Computed values

r2SCAN gives interstitial H near the interface of Si3N4 on the polar faces of GaN (0.2 Å into the amorphous Si3N4 from interface 2, the N face, (000-1), of GaN against Si3N4, bonded to 1 N at charge +1, bonded to 1 N at charge -1) (remark: one site in one model; shallow levels aren't counted; the H stays a proton, with its electrons on the stack's own atoms; its depth differs with its charge) a lowest-energy charge state with the Fermi level at the GaN valence band edge of 1 e and a stable defect charge state at EF = EC of GaN of -1 e. HSE06 predicts that N vacancy close to the GaN(1-100)/SiO2 interface (0.6 Å into the GaN from interface 2, at a site bonded to 3 Ga + 1 Si) (remark: one site in one model; shallow levels aren't counted; the defect moves or rebonds away from this site; includes a wider rearrangement of the stack) has a lowest-energy charge state with the Fermi level at the GaN valence band edge of 3 e and a stable defect charge state at EF = EC of GaN of -1 e.